Simulation summary

NbCo4B2 (space group Cmmm) (without spin polarization) was studied in DFT (r2SCAN), where its density of states N(E) averaged over approximately E_F ± 0.2 eV equals 1.163 states/eV per atom.
Within r2SCAN+SOC, Ti2TaSn (space group P42/mmc) (biaxial ε_∥ = -2%, (001) plane) is found to have a density of states N(E) averaged over approximately E_F ± 0.2 eV of 1.469 states/eV per atom, a strain energy E_s of 13.14 meV/atom and a mean in-plane stress σ_∥ (positive = tensile) of -6.046 GPa.
Within TASK, PdAu3Sn6 (space group P3m1) (remark: doubtful: the average over energy may be far from the value at the Fermi level itself, and can even change the other way) is found to have a density of states N(E) averaged over approximately E_F ± 0.2 eV of 0.361 states/eV per atom.
Within DFT (r2SCAN), W2CrTe4Se2 (space group P3m1) is found to have a density of states N(E) averaged over approximately E_F ± 0.2 eV of 0.361 states/eV per atom, a spin polarisation near the Fermi level of 55.46 % and a maximum site-projected spin moment of 2.842 μB.
Tl2NaSmCl6 (space group Fm-3m) was studied in WC, where its density of states N(E) averaged over approximately E_F ± 0.2 eV equals 1.057 states/eV per atom, its spin polarisation near the Fermi level equals 100 % and its maximum site-projected spin moment equals 5.130 μB.
Within DFT (PBEsol), orthorhombic FeB4 (biaxial ε_∥ = -1.5%, (001) plane) is found to have a density of states N(E) averaged over approximately E_F ± 0.2 eV of 0.344 states/eV per atom, a strain energy E_s of 6.575 meV/atom and a mean in-plane stress σ_∥ (positive = tensile) of -10.31 GPa.
Within DFT (r2SCAN), Nb4Ru5Cu (space group C2/m) is found to have a density of states N(E) averaged over approximately E_F ± 0.2 eV of 0.488 states/eV per atom, a G_Hill of 84.30 GPa, a VRH Young's modulus of 226.5 GPa, a Hill-averaged Poisson ratio of 0.343, a polycrystalline longitudinal elastic wave velocity v_l of 5.878 km/s and a polycrystalline shear wave velocity of 2.871 km/s.
Within DFT (PBEsol), TiPdSi (space group P63mc) is found to have a density of states N(E) averaged over approximately E_F ± 0.2 eV of 0.397 states/eV per atom, a G_Hill of 70.52 GPa, a VRH Young's modulus of 184.9 GPa, an energy difference ΔE with respect to the Pnma phase of 127.6 meV/atom, a Hill-averaged Poisson ratio of 0.311 and a polycrystalline longitudinal elastic wave velocity v_l of 6.145 km/s.
GdPt3Ge (space group P4mm) (in the unit cell of ScPt3Ge) was studied in HISS, where its density of states N(E) averaged over approximately E_F ± 0.2 eV equals 0.313 states/eV per atom, its spin polarisation near the Fermi level equals -7.35 % and its maximum site-projected spin moment equals 7.073 μB.
D0a NbNi3 was studied in optB88-vdW, where its density of states N(E) averaged over approximately E_F ± 0.2 eV equals 0.662 states/eV per atom.
Within mBEEF, NbIrCo2 (space group Amm2) (+1% uniaxial deformation along [010]) is found to have a density of states N(E) averaged over approximately E_F ± 0.2 eV of 0.730 states/eV per atom.
Within r2SCAN+SOC, Sc4IrAg2Zn (space group R-3m) (at 8 GPa) is found to have a density of states N(E) averaged over approximately E_F ± 0.2 eV of 0.614 states/eV per atom.
Within DFT (PBEsol), Sr2MgHg3 (space group Cm) is found to have a density of states N(E) averaged over approximately E_F ± 0.2 eV of 0.683 states/eV per atom.
MnIrCoAl (space group P4/nmm) (+0.8% uniaxial deformation along [001]) was studied in DFT (PBEsol), where its density of states N(E) averaged over approximately E_F ± 0.2 eV equals 0.652 states/eV per atom, its spin polarisation near the Fermi level equals 85.21 %, its maximum site-projected spin moment equals 3.000 μB, its M_orb for the most magnetic atomic species equals 0.048 μB, its strain energy E_s equals 0.365 meV/atom and its σ_uniaxial (tensile > 0) equals 1.348 GPa.
NbCrP (space group P-62m) was studied in DFT (r2SCAN), where its density of states N(E) averaged over approximately E_F ± 0.2 eV equals 0.656 states/eV per atom and its maximum site-projected spin moment equals 0.000 μB.
Co2PtCu (space group P4mm) was studied in WC, where its density of states N(E) averaged over approximately E_F ± 0.2 eV equals 0.871 states/eV per atom, its avg. Fermi velocity v_F equals 3.500 10⁵ m/s, its spin polarisation near the Fermi level equals -54.81 % and its maximum site-projected spin moment equals 1.711 μB.
Within OFR2, SnPdTe3Se (space group P3m1) (ε_biax = +1.5% in the (0001) plane, all other strains zero) is found to have a density of states N(E) averaged over approximately E_F ± 0.2 eV of 0.429 states/eV per atom.
Ti4Ga3Al (space group Pmm2) was studied in MS-B86bl, where its density of states N(E) averaged over approximately E_F ± 0.2 eV equals 0.735 states/eV per atom.
Within DFT (r2SCAN), Pt2Se3 (space group Cmcm) is found to have a density of states N(E) averaged over approximately E_F ± 0.2 eV of 0.254 states/eV per atom.
TaVGe (space group I4/mmm) was studied in WC, where its density of states N(E) averaged over approximately E_F ± 0.2 eV equals 0.601 states/eV per atom.
FePt3Zn2 (space group P4/mmm) was studied in hybrid DFT (HSE06), where its density of states N(E) averaged over approximately E_F ± 0.2 eV equals 0.326 states/eV per atom, its spin polarisation near the Fermi level equals -28.40 % and its maximum site-projected spin moment equals 3.710 μB.
CdSr2RhO5 (space group Immm) (biaxial ε_∥ = -2.25%, (001) plane) was studied in DFT (PBEsol), where its density of states N(E) averaged over approximately E_F ± 0.2 eV equals 0.222 states/eV per atom, its strain energy E_s equals 11.99 meV/atom and its mean in-plane stress σ_∥ (positive = tensile) equals -6.202 GPa.
ScCuGe (space group P63/mmc) was studied in r2SCAN-L, where its density of states N(E) averaged over approximately E_F ± 0.2 eV equals 0.385 states/eV per atom.
Ti2MnIr2NiAl2 (space group P-4m2) was studied in BLYP, where its density of states N(E) averaged over approximately E_F ± 0.2 eV equals 0.419 states/eV per atom.
Within r2SCAN+rVV10, WSbBi (space group C2/m) is found to have a density of states N(E) averaged over approximately E_F ± 0.2 eV of 0.435 states/eV per atom.
Within DFT (r2SCAN), LaY3As4 (space group Cmmm) is found to have a density of states N(E) averaged over approximately E_F ± 0.2 eV of 0.065 states/eV per atom.
Within DFT (r2SCAN), BaAg2AlTe4 (space group I-42m) (in the unit cell of BaAg2AlSe4) is found to have a density of states N(E) averaged over approximately E_F ± 0.2 eV of 0.302 states/eV per atom.
Within DFT (r2SCAN), Sr2Ag2MnO2Se2 (space group I4/mmm) is found to have a density of states N(E) averaged over approximately E_F ± 0.2 eV of 0.130 states/eV per atom, a spin polarisation near the Fermi level of -24.10 % and a maximum site-projected spin moment of 4.097 μB.
AgHgAl2O4 (space group P-6m2) was studied in DFT-LDA, where its density of states N(E) averaged over approximately E_F ± 0.2 eV equals 0.416 states/eV per atom.
Within DFT (r2SCAN), Ag2F3 (space group P4/mmm) is found to have a density of states N(E) averaged over approximately E_F ± 0.2 eV of 0.405 states/eV per atom and an energy difference ΔE with respect to the R-3c phase of 73.30 meV/atom.
V3IrN (space group Pm-3m) (in the unit cell of Fe3IrN) was studied in hybrid DFT (HSE06), where its density of states N(E) averaged over approximately E_F ± 0.2 eV equals 0.421 states/eV per atom.
TiTaW3 (space group Fmm2) was studied in DFT (r2SCAN), where its density of states N(E) averaged over approximately E_F ± 0.2 eV equals 0.851 states/eV per atom.